r²SCAN+D3(BJ) run on TiTe2 (P63mc) finished: calculated density = 6.102 g/cc, nearest-neighbor distance averaged over all atoms = 2.762 Å, a = 3.765 Å, length of lattice vector c = 13.43 Å, Ti-site bond length averaged over the 6 nearest neighbours = 2.764 Å; vs experiment: TiTe2 (hexagonal, P-3m1): density = 6.34 g/cm³
DFT (PBEsol) run on W₅HfTa₄ (P4/mmm) finished: average DOS within approximately ±0.2 eV of the Fermi level = 0.865 states/eV per atom, isotropic shear modulus μ (Hill approximation) = 73.18 GPa, Hill Young's modulus E_H = 199.5 GPa, elastic modulus C11 = 347.4 GPa, elastic modulus C12 = 192.7 GPa, elastic modulus C13 = 190.7 GPa
DFT (r2SCAN) run on ordered MgS₀.₈Te₀.₂ (I4̄) finished: volume per atom = 24.4 Å^3/atom
DFT (PBEsol) run on Al₄CuCoO₈ (F4̄3m) finished: average DOS within approximately ±0.4 eV of the Fermi level = 0.457 states/eV per atom, spin polarisation of the electronic states near the Fermi level = -78.52 %, highest spin moment of any atom = 2.582 Bohr magnetons
B1WC run on Ga₃ScLa₄O₁₂ (P1̄) finished: computed minimum direct band gap = 5.948 eV
PET-OMAD-S (machine-learned potential) run on AgLa₂Si (Fm3̄m) (remark: without LO-TO splitting) finished: highest-frequency Γ mode without LO–TO splitting = 185 cm⁻¹
PBEsol+D3(BJ) run on Cu₂LiF₆ (P321) (remark: doubtful: it includes the strain energy of another functional's geometry) finished: ΔH_f = -1.66 eV per atom
PBEsol+SOC run on MoCsSO₆ (P312) finished: average DOS within approximately ±0.2 eV of the Fermi level = 0.200 states/eV per atom, highest spin moment of any atom = 0.505 Bohr magnetons, magnitude of the largest atomic orbital magnetic moment = 0.003 Bohr magnetons